DFT results

Fe2VSe4 (space group C2/m) | r²SCAN | Fermi-level DOS projected onto Fe 3d orbitals (per eV per Fe atom) 0.23 | Fermi-level DOS projected onto V 3d orbitals (per eV per V atom) 0.72 | Fermi-level DOS projected onto Se 4p orbitals (per eV per Se atom) 0.18
MgPd3In3 (space group R-3m) | r²SCAN | electric field gradient (EFG) V_zz at magnesium nuclei 1.79 ×10²¹ V/m² | η of the EFG at Mg 0.00 | Mg quadrupolar coupling constant C_Q (absolute value) 8.60 MHz | Mg NQR frequency ν_NQR (highest line) 2.58 MHz | electric field gradient (EFG) V_zz at palladium nuclei 2.31 ×10²¹ V/m² | η of the EFG at Pd 0.04
RbCu2I3 (space group Pnma) | r2SCAN+rVV10 shifted to the HSE06 gap | refractive index along the a axis at 589 nm 2.13 | refractive index along the b axis at 589 nm 2.08 | real part of the refractive index for E ∥ c at 589 nm 2.18
TiRhSi (space group P21/m) | r²SCAN | closest Rh–Si contact distance 2.37 Å | closest Ti–Si contact distance 2.63 Å
LiNbI6 (space group C2/m) | r2SCAN+rVV10 shifted to the HSE06 gap | principal refractive index at 589 nm (25° from a) 2.46 | refractive index along the b axis at 589 nm 2.96 | refractive index (589 nm, 46° from c) 3.38
Rb2UOCl5 (space group I4mm) | r2SCAN+U | absolute local spin moment on U including SOC 0.73 μ_B | total spin magnetization with SOC 0.94 μB per formula unit
BaHfS3 (space group C2/m) | r2SCAN+rVV10 | elastic stiffness C44 3.0 GPa | elastic stiffness C55 18.8 GPa | elastic stiffness C66 24.2 GPa | elastic stiffness C15 4.8 GPa | elastic stiffness C25 5.1 GPa | elastic stiffness C35 8.4 GPa
Y6In2Al (space group P-62m) | r²SCAN | N(E_F) 0.65 per eV per atom
BaSr3Mg4 (space group P4/mmm) | r²SCAN | wavelength of the reflectance dip 670 nm | reflectivity at the dip 51 %
RbNa2Sn2I7 (space group Imm2), Sn-119 Moessbauer spectrometry | r2SCAN+rVV10 | δ_IS (Sn, rel. to CaSnO3 or SnO2) 3.85 mm/s | tin quadrupole splitting Δ -0.11 mm/s | electric field gradient (EFG) V_zz at tin nuclei 1.37 ×10²¹ V/m² | η of the EFG at Sn 0.26
Pd5PtAg4 (space group P4/mmm) | r²SCAN | calculated E_g (with SOC) 0.00 eV
strontium metaphosphate (space group C2/c) | r²SCAN | closest P–O contact distance 1.47 Å | closest Sr–O contact distance 2.41 Å
Pb2(HF2)(PF6)F2 (space group P-1) | r2SCAN+rVV10 shifted to the HSE06 gap | n(0) 1.62 | high-frequency dielectric constant ε_∞ 2.62 | index of refraction at 589 nm 1.64 | birefringence in the long-wavelength limit 0.039 | birefringence Δn at 589 nm 0.040 | reciprocal dispersive power 53
CsAg3ZrSe4 (space group P-43m) | HSE | calculated energy gap 2.1 eV
Sc6Sn2O (space group Fm-3m) | r²SCAN | shear modulus of elasticity 46.0 GPa | modulus of elasticity 117 GPa | ν 0.27 | density 4.84 g cm⁻³ | bulk modulus 85.1 GPa | A^U 0.86
Ba2YbSeO6 (space group Fm-3m) | HSE | calculated minimum direct band gap 1.98 eV